{"formula": "hexagonal BN (boron nitride)", "sg": "P-6m2, no. 187", "case": "isolated sheet, 1-layer-thick film", "xc": "PW91", "remark": "doubtful: it includes the strain energy of another functional's geometry", "ΔHf [eV/atom]": -1.29}
{"formula": "tetragonal La3Si2", "sg": "P4/mbm, no. 127", "case": "Sr_La (4-fold site), 1 in every 18 substituted", "xc": "PET-OMAD-S (machine-learned potential)", "substitutional energy [eV]": 0.30}
{"formula": "rhombohedral CoO3Zn", "sg": "R-3, no. 148", "xc": "PBE", "largest atomic spin magnetic moment [Bohr magnetons]": 0.667}
{"formula": "hexagonal NbS4W", "sg": "P-6m2, no. 187", "case": "Ta_Nb, 1 in every 4 substituted", "xc": "PBE+D3(BJ)", "density of states within about 0.4 eV of the Fermi energy [states/eV per atom]": 0.351}
{"formula": "rhombohedral CuMnSe2", "sg": "R-3m, no. 166", "xc": "PBE", "ΔHf [eV/atom]": -0.26}
{"formula": "L12 TiZn3", "case": "(111) face, 6.7-Å-thick slab", "xc": "PET-OMat-S (machine-learned potential)", "surface energy σ [J m-2]": 1.36}
{"formula": "In4AlN5", "sg": "C2/m", "case": "(110) surface, 12.1 Å film", "xc": "PBEsol", "average distance from each atom to its closest neighbor [Å]": 2.122, "slab thickness d between the centres of the outermost atoms [Å]": 11.37, "minimum atomic pair distance r_min [Å]": 1.895}
{"formula": "trigonal AlMoNb", "sg": "P3m1, no. 156", "case": "(11-20) face, 4.5-Å-thick slab", "xc": "r2SCAN+SOC", "remark": "doubtful: it includes the strain energy of another functional's geometry", "surface energy σ [J m-2]": 2.31}